Calculated properties

Fe4Co (space group Fmmm), +1% biaxial strain in the (001) plane by DFT-PBEsol -> maximum first-shell bond length around cobalt 2.449 Å, strain perpendicular to the (001) plane -0.779 %
Co4B3 (space group C2/c), +0.5% uniaxial strain along [100] by DFT-PBEsol -> maximum first-shell bond length around cobalt 2.230 Å, avg. transverse strain εT -0.182 %